Calculated properties

According to HSE06-D3(BJ)//r2SCAN+rVV10 with a ωB97M-V cluster correction, the etch step (*O)3SiH + HCl(g) → (*O)3SiCl + H2(g) (HCl replacing H) on α-cristobalite SiO2(101) with 4.9 single silanols per nm² (1.63 nm² cell) (remark: r2SCAN+rVV10 missed its lab check on barriers) has an activation barrier (from the adsorbed state) of 1.93 eV, a transition-state energy (relative to the separated reactants) of 1.44 eV and a reverse barrier (from the adsorbed products) of 2.44 eV. At the rev-vdW-DF2//r2SCAN+rVV10 level, the reaction CH3* + H* → CH4(g) (recombinative desorption) at two neighbouring top atoms (Si-CH3 and Si-H) on (111)-oriented Si with an otherwise H-saturated surface (calculated in a cell of 1.15 square nanometers) (remark: r2SCAN+rVV10 missed its lab check on barriers; a state with two lone dangling bonds may have a lower, spin-polarized form) shows an activation barrier of 2.92 eV and a reverse barrier (from the adsorbed products) of 0.89 eV. At the r2SCAN+rVV10 level, the reaction HfCp(OMe)3 → Hf(C5H5)(OMe)2* + OMe* (HfCp(OMe)3 = (cyclopentadienyl)trimethoxohafnium) on bare TiN(100) surface (cell footprint 1.16 nm²) (remark: this method missed its lab check on barriers; crowded by its periodic images) shows an activation barrier (from the adsorbed state) of 1.42 eV and a transition-state energy (relative to the separated reactants) of -1.98 eV. According to r2SCAN+rVV10, the etch step Cl2(g) → Cl (on a further Ge) + Cl (on a further Si), with the surface's Si-Ge parted (the first reaction of Cl2 near the Si-Ge dimer bond of (*Ge)2(*GeH)SiH) on Si0.5Ge0.5(100)-(2×1), with one H on each dimer atom (at a site where one Ge atom starts bonded to H at 1.54, Si at 2.40, Si at 2.41, Si at 2.44 Å, 1.22 nm² cell) (remark: this method missed its lab check on barriers; another bond may react more easily; one random arrangement of the alloy) has an activation barrier (from the adsorbed state) of 0.29 eV, a transition-state energy (relative to the separated reactants) of 0.03 eV, a reverse barrier of 3.31 eV and an overall barrier (largest rise from any state to a later one) of 0.29 eV.